First-principles data

AlBaPtSi₂ (I4mm)
functional: r2SCAN
formation energy: -0.64 eV/atom

Ca₂CdP₂ (Cmc2₁)
functional: r²SCAN+rVV10
formation energy: -1.09 eV/atom

Na₃H(CN₂) (P6₃/mmc)
functional: HSE06
formation energy: -0.33 eV/atom

Ni3Al4 (P4/mmm)
functional: r2SCAN
formation energy: -0.58 eV/atom

YThP2 (P4/mmm)
functional: PBEsol
formation energy: -1.62 eV/atom

OsGa2Ge (P42/mnm)
functional: r2SCAN
formation energy: -0.03 eV/atom

Cu₂Se₄W (I-42m)
functional: HSE06+D3
formation energy: -0.27 eV/atom

AlH₄Li (P2₁/c)
functional: PBE0
formation energy: -0.21 eV/atom
lab value: AlH4Li (monoclinic, P21/c): formation enthalpy -117 kJ/mol (298.15 K)